DFT results

r2SCAN meta-GGA gives Co3GeSb5 (P2/m) a Vzz(Ge) of -11.4 ×10²¹ V/m², a germanium electric field gradient (EFG) asymmetry parameter of 0.23, an unsigned quadrupole coupling constant (QCC) of Ge of 54.2 MHz and a maximum germanium nuclear quadrupole resonance (NQR) frequency of 9.00 MHz.
r2SCAN meta-GGA gives CaAu2Ge2 (I4/mmm) a Vzz(Ca) of -0.16 ×10²¹ V/m², a calcium electric field gradient (EFG) asymmetry parameter of 0.01, an unsigned quadrupole coupling constant (QCC) of Ca of 0.157 MHz, a maximum calcium nuclear quadrupole resonance (NQR) frequency of 0.034 MHz, a Vzz(Ge) of 1.92 ×10²¹ V/m² and a germanium electric field gradient (EFG) asymmetry parameter of 0.00.
r²SCAN+rVV10 predicts that C6H8N2O6 (C2/c) has a Vzz(N) of -9.57 ×10²¹ V/m², a nitrogen electric field gradient (EFG) asymmetry parameter of 0.41, an unsigned quadrupole coupling constant (QCC) of N of 4.73 MHz and a maximum nitrogen nuclear quadrupole resonance (NQR) frequency of 4.03 MHz.
r2SCAN meta-GGA predicts that ScWCr (Imma) has a Vzz(Cr) of -3.68 ×10²¹ V/m², a chromium electric field gradient (EFG) asymmetry parameter of 0.63, an unsigned quadrupole coupling constant (QCC) of Cr of 13.3 MHz and a maximum chromium nuclear quadrupole resonance (NQR) frequency of 7.10 MHz.
r²SCAN+U+rVV10 predicts that Cr(HSeO3)(SeO3)·2H2O (Pc) has a Vzz(Cr) of 1.79 ×10²¹ V/m², a chromium electric field gradient (EFG) asymmetry parameter of 0.27, an unsigned quadrupole coupling constant (QCC) of Cr of 6.48 MHz and a maximum chromium nuclear quadrupole resonance (NQR) frequency of 3.28 MHz.
r2SCAN meta-GGA gives Ti2Ni2GaSb (I-42d) a Vzz(Ti) of 1.22 ×10²¹ V/m², a titanium electric field gradient (EFG) asymmetry parameter of 0.89, an unsigned quadrupole coupling constant (QCC) of Ti of 7.28 MHz, a maximum titanium nuclear quadrupole resonance (NQR) frequency of 1.43 MHz, a Vzz(Ni) of 2.87 ×10²¹ V/m² and a nickel electric field gradient (EFG) asymmetry parameter of 0.94.
r2SCAN meta-GGA predicts that LiAcPd2Ge2 (P-3m1) has a Vzz(Pd) of 1.87 ×10²¹ V/m², a palladium electric field gradient (EFG) asymmetry parameter of 0.00, an unsigned quadrupole coupling constant (QCC) of Pd of 29.9 MHz, a maximum palladium nuclear quadrupole resonance (NQR) frequency of 8.96 MHz, a Vzz(Ge) of -4.05 ×10²¹ V/m² and a germanium electric field gradient (EFG) asymmetry parameter of 0.00.
r2SCAN meta-GGA predicts that chalcopyrite AIS (I-42d) has a Vzz(S) of -7.16 ×10²¹ V/m², a sulfur electric field gradient (EFG) asymmetry parameter of 0.77, an unsigned quadrupole coupling constant (QCC) of S of 12.0 MHz and a maximum sulfur nuclear quadrupole resonance (NQR) frequency of 6.58 MHz.
r²SCAN+rVV10 gives C14H8F12FeP2 (C2/c) a Vzz(Fe) of 11.1 ×10²¹ V/m², an iron electric field gradient (EFG) asymmetry parameter of 0.29, a Vzz(P) of -14.1 ×10²¹ V/m² and a phosphorus electric field gradient (EFG) asymmetry parameter of 0.27.
r²SCAN+rVV10 predicts that CsReO2F4 (P-42_1m) has a Vzz(Cs) of 8.92 ×10²¹ V/m², a cesium electric field gradient (EFG) asymmetry parameter of 0.68, an unsigned quadrupole coupling constant (QCC) of Cs of 0.740 MHz, a maximum cesium nuclear quadrupole resonance (NQR) frequency of 0.151 MHz, a Vzz(Re) of 28.8 ×10²¹ V/m² and a rhenium electric field gradient (EFG) asymmetry parameter of 0.62.
r2SCAN meta-GGA gives Y2RhSi2 (P4/mbm) a Vzz(Y) of 2.12 ×10²¹ V/m², an yttrium electric field gradient (EFG) asymmetry parameter of 0.13, a Vzz(Rh) of -1.87 ×10²¹ V/m², a rhodium electric field gradient (EFG) asymmetry parameter of 0.00, a Vzz(Si) of -2.91 ×10²¹ V/m² and a silicon electric field gradient (EFG) asymmetry parameter of 0.77.
r²SCAN+rVV10 predicts that Mg4MnSe5 (I-4) has a Vzz(Mg) of 0.035 ×10²¹ V/m², a magnesium electric field gradient (EFG) asymmetry parameter of 0.88, an unsigned quadrupole coupling constant (QCC) of Mg of 0.167 MHz, a maximum magnesium nuclear quadrupole resonance (NQR) frequency of 0.045 MHz, a Vzz(Mn) of 0.028 ×10²¹ V/m² and a manganese electric field gradient (EFG) asymmetry parameter of 0.01.